At the harmonic phonons (r²SCAN+U, with PBEsol+U's Born charges) level, nickel manganese oxide (NiMn4O5) (space group R-3m, rhombohedral) (element: O) shows a single-axis r.m.s. atomic displacement √⟨u²⟩ of O at T = 0 K (r2SCAN with Hubbard U) of 0.0567 angstrom and a single-axis r.m.s. atomic displacement √⟨u²⟩ of O at T = 298 K (r2SCAN with Hubbard U) of 0.077 angstrom.